Within r²SCAN+rVV10, a surface N atom (bonded to 3 Ti, and to Hf of the adsorbate; level with the adsorbate-free surface's top heavy atom) beside the adsorbed product of the step N-H* + Hf(NMe2)4 → N-Hf(NMe2)3* + HNMe2 on TiN(111), with a full layer of NH in the places of the next N (coverage 1.08 per nm²) (remark: an idealized termination; the product may have lower forms) is found to have a shortest bond length N-Ti of 1.95 Å, a longest bond length N-Ti of 2.02 Å and a bond length N-Hf (to the adsorbate) of 2.20 Å.